Calculated properties

ordered KCl0.2Br0.8 (I4/mmm, #139)
functional: SevenNet-l3i5 (machine-learned potential)
Hill-averaged shear modulus G_H: 7.19 GPa
Young's modulus (Voigt–Reuss–Hill average): 18.36 GPa
elastic stiffness c11: 22.86 GPa
elastic stiffness c12: 12.10 GPa
elastic stiffness c13: 6.07 GPa
elastic stiffness c33: 29.03 GPa

ZrHfTe2Se2, 2D sheet, biaxial strain ε_∥ = +0.8%
functional: hybrid DFT (HSE06)
electron affinity: 4.78 eV

Cd2Mg2Se3Te (Cm, #8)
functional: HSE06@PBE
computed lowest direct bandgap: 1.732 eV

SnTi3O8 (C2/m, #12)
functional: DFT (r2SCAN)
mass density: 4.964 g/cm^3
mean nearest-neighbour distance: 1.965 Å
lattice parameter a: 9.276 Å
b lattice parameter: 6.049 Å
lattice parameter c: 4.654 Å
conventional unit cell angle β: 90.04 °

ordered Cd0.5Zn0.5F2 (Cmmm, #65)
functional: PBEsol+D3
remark: without LO-TO splitting
highest Γ-point phonon frequency: 504 cm-1

BiTeI, sheet, -1% biaxial strain in its plane
functional: BLYP
remark: without LO-TO splitting
highest Γ-point phonon frequency: 146 cm-1

Pt3IrSi4 (Pm, #6), (010) in-plane biaxial strain of +1.2%
functional: DFT-PBE
electronic density of states near the Fermi level (within about 0.2 eV): 0.249 states/eV per atom
strain energy E_s: 3.623 meV/atom
average of the two in-plane principal stresses (tension taken as positive): 3.046 GPa

ZnRuP2 (R3m)
functional: DFT-PBE
ΔE_f: -0.05 eV/atom

Sr2HfZrO6 (Pmm2)
functional: MACE-MPA-0 (machine-learned potential)
ΔE_f: -3.44 eV/atom

Pt3Se4Te2 (P3m1, #156), (0001) in-plane biaxial strain of +1%
functional: r²SCAN+rVV10
electronic density of states near the Fermi level (within about 0.2 eV): 0.294 states/eV per atom

Cs2Sn4Cl5Br5 (Cm), -1.2% uniaxial strain along [100]
functional: DFT-PBE
computed lowest direct bandgap: 3.008 eV

Cd2HgS2Se (P3m1, #156), -2.4% biaxial strain in (0001), no Poisson relaxation
functional: hybrid DFT (HSE06)
computed lowest direct bandgap: 1.237 eV

ordered CdS0.5Se0.5 (Pmn21, #31)
functional: Stillinger-Weber (force field)
total energy with respect to the Pmc21-ordered phase: 2.029 meV/atom

SnCo2Li (Fm-3m, #225)
functional: MACE-MPA-0 (machine-learned potential)
atomic volume: 13.2 Å^3/atom

ReTi2WS8 (P-6m2, #187), (0001) in-plane biaxial strain of +0.8%
functional: PBE+D3(BJ)
net spin moment: 0.04 μ_B/atom

hexagonal ReB2 (P63/mmc, #194), under an applied pressure of 4 GPa
functional: DFT (r2SCAN)
relative volume variation: -1.106 %

NaLi2CuTiSe4 (P-42m), -3% biaxial strain in the (001) plane
functional: DFT-PBE
remark: doubtful
electron band mass: 1.27 m_e

CuLaOSe (P4/nmm, #129), +3% biaxial strain in (001), no Poisson relaxation
functional: PET-MAD-S 1.6 (machine-learned potential)
strain energy E_s: 18.74 meV/atom
average of the two in-plane principal stresses (tension taken as positive): 5.176 GPa

In3Ag3Ni4 (P2/m, #10), +2.25% biaxial strain in (100), no Poisson relaxation
functional: DFT-PBE
electronic density of states near the Fermi level (within about 0.2 eV): 0.639 states/eV per atom
strain energy E_s: 10.68 meV/atom
average of the two in-plane principal stresses (tension taken as positive): 4.184 GPa

NbPbSr2O6 (Fm-3m, #225)
functional: DFT (r2SCAN)
electronic density of states near the Fermi level (within about 0.2 eV): 0.179 states/eV per atom

Hf2CN (R-3m)
functional: PET-OMAD-S (machine-learned potential)
atomic volume: 11.8 Å^3/atom

Hf3S5Te, 2D sheet, biaxial strain ε_∥ = +3%
functional: PET-OMat-S+D3(BJ) (machine-learned potential)
strain energy E_s: 18.22 meV/atom
mean normal membrane stress (tension positive): 2.388 N/m

TaMoS4 (P-6m2, #187)
functional: DFT (r2SCAN)
remark: doubtful: it includes the strain energy of another functional's geometry
ΔE_f: -1.07 eV/atom

SnZnMgO4 (Imma, #74), (001) in-plane biaxial strain of +0.8%
functional: SevenNet-l3i5 (machine-learned potential)
atomic volume: 11.9 Å^3/atom